SCAN+rVV10 gives Ir2Ni4Ga2C (space group P4/mmm) (remark: doubtful: it includes the strain energy of another functional's geometry) a ΔEf of -0.2 eV per atom.